DFT results

According to hybrid DFT (HSE06), Ti₃Ir₂NiGa₃(10-10) [#189] (18.4 Å film) has a density of states within about 0.2 eV of the Fermi level of 0.241 states/eV per atom.
At the hybrid DFT (HSE06) level, a neutral C vacancy (site 2 of 2) in V8GaC4 [P-1] (26-atom cell) shows a density of states within about 0.4 eV of the Fermi level of 0.500 states/eV per atom.
At the DFT-PBEsol level, a Cu-for-Cr substitution (Cu_Cr) in Cr₂InS₄ [#141] (1 in 8) shows a density of states within about 0.4 eV of the Fermi level of 0.402 states/eV per atom, a spin polarisation near the Fermi level of -3.55 %, a net spin moment of the cell of 20.14 μB and a largest spin moment on one atom of 2.740 μB.
At the DFT (r2SCAN) level, SrPdSb(100) [#109] (4.5 Å film) shows a work function of 3.11 eV.
According to HISS, a Pb-for-Sn substitution (Pb_Sn) in a sheet of Sn₂HfF₈ (1 in 8) has a calculated widest gap near the Fermi level of 6.132 eV and a calculated gap between filled and empty levels of 6.132 eV.
According to DFT (r2SCAN), Po [Pm-3m] has a density of states within about 0.4 eV of the Fermi level of 0.569 states/eV per atom, a shear modulus (Hill average) of 10.94 GPa, a Young's modulus (Hill average) of 30.55 GPa, an elastic constant C11 of 99.14 GPa, an elastic constant C12 of 24.19 GPa and an elastic constant C44 of 3.16 GPa.
At the optPBE-vdW level, Si substituting for C in ZnC [P-3m1] (1 in 18) (remark: doubtful: it includes the strain energy of another functional's geometry) shows a substitution energy of 2.91 eV.
According to DFT-PBEsol, Cr₂AgS₄(001) [#12] (5.3 Å film) has a density of states within about 0.2 eV of the Fermi level of 0.701 states/eV per atom and a spin polarisation near the Fermi level of -16.31 %.
At the DFT (r2SCAN) level, Sc3Te2S2 [C2/m] shows a volume of 23.8 Å³ per atom.
At the WC level, an Au-for-Cu substitution (Au_Cu) in Cu₂CdGeTe₄ [#121] (25% Au) shows a calculated widest gap near the Fermi level of 0.334 eV and a calculated gap between filled and empty levels of 0.000 eV.
At the DFT (r2SCAN) level, a (110) surface slab of Y₂PtIn (about 10 Å thick (on the ordered crystal's own axes), with Al for the outermost In) shows a work function of 3.29 eV.
At the PET-OMat-S (machine-learned potential) level, Zr5FePt2 [Pbam] (remark: without LO-TO splitting) shows a top optical phonon of 265 cm⁻¹.